Calculated properties

Formula & System & Functional & Remark & E$_{TS}$(covered) − E$_{TS}$(clean), both relative to the gas phase [eV] \\
\hline
CHCCHC* → CCHC* + CH* on Ir(111) precovered with 5.8 O atoms/nm² & lateral cell area: 1.03 nm² & RPBE//rev-vdW-DF2 & the barrier may be too high, as the path starts above the reactants' lowest state; the layer rearranges into a higher form than its reference, and a lower one may exist; the clean surface's value is doubtful & 1.53 \\
reaction Ru(C2H5)Cp(CO)2* → Ru(C2H5)(CO)2* + (Cp)* on Ru(0001) precovered with 3.8 NH per nm² & lateral cell area: 1.59 nm² & optB88-vdW//rev-vdW-DF2 & the same calculation in rev-vdW-DF2 missed its lab check on clean surfaces' barriers; DFT didn't follow the whole path; the clean surface's value is doubtful; it binds differently on the clean surface & 0.56 \\
reaction Rh(CH2CHCHCH2)(Cp)* + O* → Rh(CH2CHCCH2)(Cp)* + OH* on Rh(211) precovered with 7.9 O per nm² & lateral cell area: 1.78 nm² & RPBE//rev-vdW-DF2 & the barrier may be too high, as the path starts above the reactants' lowest state; the layer rearranges into a higher form than its reference, and a lower one may exist; the clean surface's cell may differ in width; it binds differently on the clean surface & 3.55 \\
reaction Ti(N(CH3)2)2Cl2* + H* → Ti(N(CH3)2)2Cl* + HCl* on Al-terminated γ-TiAl(110) precovered with 6.6 H per nm² & lateral cell area: 1.37 nm² & rev-vdW-DF2 & this method missed its lab check on clean surfaces' barriers; the layer has a lower arrangement that the search missed; the layer rearranges into a lower form than its reference; only an estimate, as no saddle converged & -0.35 \\
Si$_3$H$_8$* → SiH$_3$SiH$_2$SiH$_2$* + H* on Si-terminated CoSi$_2$(111) with 4.0 Cp nm⁻² preadsorbed & lateral cell area: 1.49 nm² & r2SCAN+rVV10//rev-vdW-DF2 & the same calculation in rev-vdW-DF2 missed its lab check on clean surfaces' barriers; the layer has a lower arrangement that the search missed; the clean surface's cell may differ in width; the clean surface's value is doubtful & 0.93 \\
reaction Ni(CH2CHCH2)(Cp)* → Ni(CH2CHCH2)* + (Cp)* on Ni-terminated δ-Ni2Si(100) (axes b < a < c) precovered with 1.9 CH2CHCH2 per nm² & lateral cell area: 1.05 nm² & optB88-vdW//rev-vdW-DF2 & the same calculation in rev-vdW-DF2 missed its lab check on clean surfaces' barriers; the layer rearranges into a higher form than its reference, and a lower one may exist; it binds differently on the clean surface & 1.04 \\
the reaction TiF4* → TiF3* + F* on Al-terminated Al3Ti(110) precovered with 5.7 C2H5 per nm² & 1.4 nm² cell & rev-vdW-DF2 & this method missed its lab check on clean surfaces' barriers; the barrier may be too high, as the path starts above the reactants' lowest state; the saddle has no imaginary mode on a rigid slab; the layer rearranges into a higher form than its reference, and a lower one may exist & 1.37 \\
the reaction Cu(P(CH3)3)(acac)* → Cu(acac)* + P(CH3)3* on Al-terminated θ-CuAl2(001) precovered with 5.5 CH3 per nm² & 1.83 nm² cell, acac: acetylacetonate & RPBE//rev-vdW-DF2 & the saddle has no imaginary mode on a rigid slab; the surface itself rearranges; the layer rearranges into a higher form than its reference, and a lower one may exist; the clean surface was searched harder than the layer; the clean surface's value is doubtful; further bonds break past the saddle & 3.41 \\
reaction Mo(CH2CHCH2)Cp(CO)2* → Mo(cyclo[CCHCHCHCH])(CH2CHCH2)(CO)2* + H* on Mo(321) precovered with 1.8 (Cp) per nm² & lateral cell area: 1.67 nm² & RPBE//rev-vdW-DF2 & the clean surface was searched harder than the layer & 1.24 \\
surface reaction SiH$_2$I$_2$(ads) → SiHI$_2$(ads) + H(ads) on Co/Si-terminated CoSi(100) initially covered with CO at 3.4 per nm² & lateral cell area: 1.17 nm² & RPBE//rev-vdW-DF2 & the clean surface's value is doubtful & -0.27 \\
reaction Mo((CH3)3CN)2(N(CH3)2)2* → Mo(CH3C(CH2)(CH3)N)((CH3)3CN)(N(CH3)2)2* + H* on Si-terminated tetragonal MoSi2(112) precovered with 4.8 Cl per nm² & lateral cell area: 1.65 nm² & optB88-vdW//rev-vdW-DF2 & the same calculation in rev-vdW-DF2 missed its lab check on clean surfaces' barriers; the surface itself rearranges; the layer rearranges into a higher form than its reference, and a lower one may exist; it binds differently on the clean surface & 1.43 \\
the reaction SiH2I2* → SiHI2* + H* on Si-terminated MnP-type RhSi(011) (axes b < a < c) precovered with 4.4 PF3 per nm² & 1.58 nm² cell & optB88-vdW//rev-vdW-DF2 & the same calculation in rev-vdW-DF2 missed its lab check on clean surfaces' barriers; it binds differently on the clean surface; the clean surface's value is doubtful & 1.13 \\
the reaction Rh(C2H4)2* → Rh(C2H4)* + C2H4* on Al/Rh-terminated RhAl(110) precovered with 11.9 Al per nm² & 1.01 nm² cell & optB88-vdW//rev-vdW-DF2 & the same calculation in rev-vdW-DF2 missed its lab check on clean surfaces' barriers; it binds differently on the clean surface & -1.52 \\
reaction H2* → 2 H* on Ru/Si-terminated CsCl-type RuSi(110) precovered with 14.4 H per nm² & lateral cell area: 0.97 nm² & RPBE//rev-vdW-DF2 & getting through the layer probably has a higher barrier; it binds differently on the clean surface & 0.23 \\
reaction Ti(N(CH3)2)3(Cp)* → Ti(cyclo[CCHCHCHCH])(N(CH3)2)3* + H* on Si-terminated C54-TiSi2(111) precovered with 4.4 I per nm² & lateral cell area: 1.82 nm² & optB88-vdW//rev-vdW-DF2 & the same calculation in rev-vdW-DF2 missed its lab check on clean surfaces' barriers; the layer rearranges into a higher form than its reference, and a lower one may exist; the clean surface was searched harder than the layer; it binds differently on the clean surface & 0.45 \\
the reaction SiCl4* → SiCl3* + Cl* on Si-terminated TaSi2(10-12) precovered with 15.7 F per nm² & 1.53 nm² cell & RPBE//rev-vdW-DF2 & the layer has a lower arrangement that the search missed; the barrier may be far too high, as the path may not begin at the reactant's lowest pose; the surface itself rearranges; counts from the reactant's rearranged layer; the top may be too high, as its layer is in a higher form than the reactant's; the search may have missed a lower arrangement of the layer; may include a further rebuilding of the surface; it binds differently on the clean surface & 2.18 \\
WCl$_5$(ads) → WCl$_4$(ads) + Cl(ads) on WSi$_2$(112) (tetragonal, Si termination, I precoverage 5.6 nm⁻²) & lateral cell area: 1.24 nm² & RPBE//rev-vdW-DF2 & the layer has a lower arrangement that the search missed; the surface itself rearranges; the layer rearranges into a higher form than its reference, and a lower one may exist; may include a further rebuilding of the surface; it binds differently on the clean surface; the top lies below the separated reactants or products & 2.57 \\
reaction Ni(dmap)2* → Ni(CH3N(CH3)CH2C(CH3)O)(dmap)* + H* on Ni/Si-terminated NiSi(111) precovered with 7.8 Ni per nm² & 1.54 nm² cell, dmap: 1-dimethylamino-2-propoxide & rev-vdW-DF2 & this method missed its lab check on clean surfaces' barriers; the barrier may be too high, as the path starts above the reactants' lowest state; the clean surface was searched harder than the layer; it binds differently on the clean surface & 0.81 \\
reaction AlCl₃F* → AlCl₃* + F* on Al-terminated Al₃Ta(110) precovered with 8.6 F per nm² & 1.4 nm² cell & r2SCAN+rVV10//rev-vdW-DF2 & the same calculation in rev-vdW-DF2 missed its lab check on clean surfaces' barriers; the surface itself rearranges; only an estimate, as no saddle converged; it binds differently on the clean surface & 2.07 \\
Cl transfer to the surface (SiH$_2$Cl$_2$* → SiH$_2$Cl* + Cl*) on the Si-terminated NbSi$_2$(10$\bar{1}$2) slab with a preadsorbed Nb layer of 16.9 atoms nm⁻² & lateral cell area: 1.53 nm² & optB88-vdW//rev-vdW-DF2 & the same calculation in rev-vdW-DF2 missed its lab check on clean surfaces' barriers; the layer has a lower arrangement that the search missed; the surface itself rearranges; the layer is metastable; the clean surface's value is doubtful; further bonds break past the saddle & -2.55 \\
decomposition of surface-bound SiH$_2$I$_2$ to surface-bound SiH$_2$I and I on Si-terminated IrSi(011) (b < a < c) bearing an Si precoverage of 7.6 per nm² & lateral cell area: 1.57 nm² & optB88-vdW//rev-vdW-DF2 & the same calculation in rev-vdW-DF2 missed its lab check on clean surfaces' barriers; DFT didn't follow the whole path; it binds differently on the clean surface; the clean surface's value is doubtful & -0.01 \\